Computed values

o-HfO2 (Pca2_1), defect pair of F replacing O and Si replacing Hf (FO–SiHf), charge 0, spin 1/2, on the O site with 3 Hf at a mean 2.10 Å, about C1 symmetry, nucleus: O with 1 Si at 1.69 Å and 2 Hf at 2.17 to 2.34 Å, 1.69 Å from the atom with the most spin / HSE06 (remark: this charge is never the stable one; the electron may be partly the host's own) / PAW-sphere p spin population of the atom: 0.049 electrons
anatase TiO2 (I4_1/amd), defect pair of Al replacing Ti and N replacing O (AlTi–NO), charge +1, spin 1/2, about Cs symmetry, nucleus: O with 1 Al at 1.89 Å and 2 Ti at 1.90 to 1.96 Å, 2.66 Å from the atom with the most spin, mean of 2 alike / HSE06 / PAW-sphere p spin population of the atom: 0.008 electrons
hexagonal La2O3 (P-3m1), Bi replacing La (BiLa), charge +1, spin 1/2, about C3v symmetry, nucleus: O with 1 Bi at 2.14 Å and 3 La at 2.42 to 2.43 Å, 2.75 Å from the atom with the most spin / HSE06 (remark: this charge is never the stable one) / PAW-sphere p spin population of the atom: -0.001 electrons
cubic BN, defect pair of Be replacing B and a N vacancy defect (BeB–VN), charge -1, spin 1/2, about Cs symmetry, nucleus: N with 4 B at 1.54 to 1.57 Å, 4.08 Å from the atom with the most spin, mean of 2 alike / HSE06 / PAW-sphere p spin population of the atom: 0.011 electrons